Simulation summary

2H-NbS2 by rVV10 -> volume 19.7 Å³ per atom
ordered In0.375Ga0.625Sb (space group I-4m2, tetragonal) by B3LYP (remark: doubtful: it includes the strain energy of another functional's geometry) -> energy of mixing from InSb and GaSb in the F-43m structure 18.95 meV/atom